Simulation summary

C16H11BrO [P1] by rVV10 (remark: doubtful) -> mean electron effective mass 5.76 m_e
ZnPb2O2Cl2 [C2/m] by DFT (LDA) (remark: doubtful: it includes the strain energy of another functional's geometry) -> formation energy -1.45 eV/atom
Ac2O3 [P-3m1], (0001) biaxial strain, ε_∥ = -3%, ε_⊥ = 0 by OFR2 -> hole mass (harmonic mean over directions) 1.100 m_e, energy relative to the unstrained cell 34.81 meV/atom, mean in-plane stress, positive in tension -10.94 GPa
Al2Ru3Si [Cmmm], (100)-plane biaxial strain: +3% by SCAN+rVV10 -> volume 13.1 Å³/atom
2H-VS2 [P63/mmc] by HSE06+D3(BJ) -> net magnetic moment 0.33 μB/atom
FeCs2F6 [P-3m1], AFM stacking of FM (10-11) layers by DFT-HSE06 -> largest spin moment on one atom 3.545 μB
Ga2Ir2ZrHfMg2 [P-4m2] by PET-OMat-S (machine-learned potential) -> lowest optical phonon at the zone centre (negative if imaginary) 19.04 cm⁻¹
CuPtBa2 [Amm2] by DFT-HSE06 (remark: without LO-TO splitting) -> highest zone-center phonon frequency 127 cm-1